Computed values

Rh2SnGe (Pmmn) | r²SCAN | width of hyperbolic range: 0.00 eV | mean interband ε2 from 800 to 2500 nm: 20
intermetallic CaPd$_{2}$Al$_{3}$ (Cmcm, orthorhombic) | r²SCAN | width of hyperbolic range: 0.00 eV | mean interband ε2 from 800 to 2500 nm: 33
intermetallic Ag$_{6}$Zn$_{5}$Al (Cmmm, orthorhombic) | r²SCAN | width of hyperbolic range: 0.00 eV | mean interband ε2 from 800 to 2500 nm: 6.2
intermetallic CaAg$_{10}$Al$_{2}$ (Fmmm, orthorhombic) | r²SCAN | width of hyperbolic range: 0.00 eV | mean interband ε2 from 800 to 2500 nm: 54
intermetallic Zr$_{2}$PdGa$_{8}$ (P4/mmm, tetragonal) | r²SCAN | width of hyperbolic range: 0.00 eV | mean interband ε2 from 800 to 2500 nm: 48
LaPdAuSn2 (P21/m) | r²SCAN | width of hyperbolic range: 0.00 eV | mean interband ε2 from 800 to 2500 nm: 24
intermetallic Fe$_{2}$Co$_{5}$Ir (I4/mmm, tetragonal) | r²SCAN | width of hyperbolic range: 0.00 eV | mean interband ε2 from 800 to 2500 nm: 45
intermetallic Cu$_{6}$InGa (Pmm2, orthorhombic) | r²SCAN | width of hyperbolic range: 0.00 eV | mean interband ε2 from 800 to 2500 nm: 21
BiO$_{2}$ (bismuth oxide) (I4$_{1}$/amd, tetragonal) | r²SCAN | width of hyperbolic range: 0.00 eV | mean interband ε2 from 800 to 2500 nm: 4.2
V$_{3}$SiN (Cmcm, orthorhombic) | r²SCAN | width of hyperbolic range: 0.00 eV | mean interband ε2 from 800 to 2500 nm: 50
SrPd$_{2}$AuGe (strontium palladium gold germanide) (P4/nmm, tetragonal) | r²SCAN | width of hyperbolic range: 0.00 eV | mean interband ε2 from 800 to 2500 nm: 29
Mg2RhIn (P63/mmc) | r²SCAN | width of hyperbolic range: 0.00 eV | mean interband ε2 from 800 to 2500 nm: 23
CaAu$_{2}$Si (calcium gold silicide) (Cmcm, orthorhombic) | r²SCAN | width of hyperbolic range: 0.00 eV | mean interband ε2 from 800 to 2500 nm: 29
intermetallic CaCuIn$_{3}$ (I4mm, tetragonal) | r²SCAN | width of hyperbolic range: 0.00 eV | mean interband ε2 from 800 to 2500 nm: 18
intermetallic BaMg$_{10}$Au$_{2}$ (Fmmm, orthorhombic) | r²SCAN | width of hyperbolic range: 0.00 eV | mean interband ε2 from 800 to 2500 nm: 56
Sr2Cu7 (R-3m) | r²SCAN | width of hyperbolic range: 0.00 eV | mean interband ε2 from 800 to 2500 nm: 50